DFT results

* ordered TlInBr2.5Cl0.5 [P1]: DFT-PBEsol E_f -0.91 eV atom⁻¹
* MoV5 [P-3m1], +2.4% biaxial strain in the (0001) plane: WC electronic density of states near the Fermi level (within about 0.2 eV) 1.383 states/eV per atom